Computed values

Formula; Space group; Case; Method; Remark; Result
Sr6S5Se; C2/m; -; HSE06 hybrid DFT; -; V/N 28 Å3/atom
MoIrZn; P4mm, No. 99; -; MS1; -; average DOS within approximately ±0.2 eV of the Fermi level 0.398 states/eV per atom
In3Ga3PAs5; Pmm2, No. 25; -; HISS+SOC; -; average electron effective mass 0.07 m_0
Cs2NaAsBr2Cl4; I4/mmm; -; r2SCAN meta-GGA; -; average electron effective mass 0.54 m_0
Ti2RuZn; P4/mmm; +1% uniaxial strain along [001]; rev-vdW-DF2; -; "average DOS within approximately ±0.2 eV of the Fermi level 0.466 states/eV per atom; average band velocity magnitude at E_F 3.146 10⁵ m/s; energy difference ΔE with respect to the unstrained lattice 0.509 meV per atom; tension-positive uniaxial stress 1.093 GPa"
sodium metagallate; R-3m, No. 166; under biaxial strain of +1% in the (0001) plane; HSE06 hybrid DFT; without LO-TO splitting; ω_max(Γ) 576 cm⁻¹
NiAuBi2; P-3m1, No. 164; -; r2SCAN meta-GGA; doubtful: differences from other cells or methods may come from unequal k-meshes, smearings or other settings; lowest zone-centre optic mode frequency (negative when imaginary) 72.80 cm⁻¹
SiCO4; C2221; -; TM; -; average electron effective mass 0.53 m_0
Cu2HgGeS2Te2; Fmm2, No. 42; in the unit cell of Cu2HgSnS2Te2; HISS; doubtful; calculated bandgap 1.0 eV
Cd2HfO4; C2/m; -; r²SCAN+rVV10; -; formation energy -2.3 eV atom⁻¹
HfPbS3Te; P3m1; -; optB86b-vdW; doubtful: it includes the strain energy of another functional's geometry; formation energy -0.9 eV atom⁻¹
MgCN2; R-3m; +2% biaxial strain in the (0001) plane; DFT (PBEsol); -; "lowest zone-centre optic mode frequency (negative when imaginary) 247.5 cm⁻¹; one-third of the trace of the high-frequency dielectric tensor 3.362; n_∞ (orientational average) 1.833; refractive index difference n_e − n_o 0.546"